According to r2SCAN, the scandium manganese aluminum germanide ScMn₆AlGe₅ in P6̄m2 has an average volume per atom of 14.6 A^3/atom.
According to the free ion's multiplets, Sm₂Ir₂Al intermetallic in Immm has a theoretical free-ion effective moment per f ion at 300 K of 1.6 μB.
According to r2SCAN, the gold scandium oxide AuSc₃O₆ in Pbca has a modulus of rigidity of 58 GPa and an elastic modulus (E) of 156 GPa.
According to r2SCAN+rVV10, Ag₂Zn(CO₃)₂ in R3̄ has a compression modulus of 107 GPa.
At the r2SCAN level, skutterudite LaFe₄As₁₂ shows a net magnetic moment μ of 0.06 Bohr magnetons per atom. Experimentally, LaFe4As12 (Im-3) has a saturation moment per atom of 0.0071 μB (filled skutterudite, polycrystal).
According to r2SCAN, Ba₃SrSb₂O₉ (11̄1) in P1̄ (remark: perhaps lowered by a distortion) has a surface formation energy of 1.02 J/m².
At the r2SCAN level, the (100) surface of Ag2CdSiSe3S in P1 shows a surface formation energy of 0.33 J/m².
According to TASK, strontium pyrotantalate (Sr₂Ta₂O₇) in Cmcm has an excess of the minimum direct energy gap over Eg (DFT, TASK functional) of 0.00 eV.